Computed values

compound; space group; theory; saturation magnetic polarisation J_s [T]; spin polarization at E_F [%]
monoclinic Ca3LuTi4O12; Pm; r2SCAN+U; 0.052; 100